DFT results

According to DFT (PBEsol), trigonal Ga3AlP2Sb2 in P3m1 (uniaxial [11-20] strain of +2%, laterally clamped) has an electronic density of states near the Fermi level (within about 0.2 eV) of 0.053 states/eV per atom, a strain energy per atom of 3.230 meV per atom and an axial stress under uniaxial loading (tensile positive) of 2.089 GPa.

According to r2SCAN meta-GGA, monoclinic TaVGe2Si2 in C2/m has a resistivity ρ at 300 K of 13 uOhm cm.

At the DFT (PBEsol) level, tetragonal ZrNb2CN2 in I4mm (remark: without LO-TO splitting) shows a highest phonon wavenumber at q = 0 (without LO–TO splitting) of 659 cm-1.

According to DFT (PBEsol), RbLi2AsBr6 in R-3 (remark: without LO-TO splitting) has a highest phonon wavenumber at q = 0 (without LO–TO splitting) of 294 cm-1.

According to HISS, rhombohedral InGa4N2As3 in R3m has a computed band gap of 0.0 eV.

At the DFT (PBEsol) level, rhombohedral Sc4InAl3N8 in R3m (remark: doubtful) shows an ε(0) of 39.

At the DFT (PBEsol) level, cubic TiNiAgAl in F-43m (at p = 8 GPa) shows a lowest optical phonon frequency at Γ (imaginary shown as negative) of 124.6 cm-1.

At the SCAN level, chalcopyrite CdGeAs2 in I-42d (-1.5% uniaxial strain along [110]) shows an atomic volume of 25 Å³ per atom.

At the HSE06 hybrid DFT level, rhombohedral Ga4AlP3Sb2 in R3m shows an atomic volume of 24 Å³ per atom.

According to DFT (PBEsol), MoNi2Al in P4/mmm has a resistivity ρ at 300 K of 19 uOhm cm.

At the HSE12 level, tetragonal SrPdP in I41md shows a computed band gap of 0.0 eV.

According to DFT (PBEsol), Cd2Zn3S2Se3 in R3m has a CBM effective mass of 0.09 m0.

According to DFT (PBEsol), RbScSbH in P3m1 has a formation energy from the elements of -0.4 eV atom⁻¹.

At the HSE06 hybrid DFT level, ScAlN2 in P2/m shows a computed band gap of 1.9 eV.

According to DFT (PBEsol), Nb2W3Mo4 in P-3m1 (remark: without LO-TO splitting) has a highest phonon wavenumber at q = 0 (without LO–TO splitting) of 254 cm-1.

According to vdW-DF3-opt1, hexagonal close-packed Al (uniaxial [0001] strain of +1.6%, laterally clamped) (remark: doubtful) has a strain energy per atom of 1.527 meV per atom.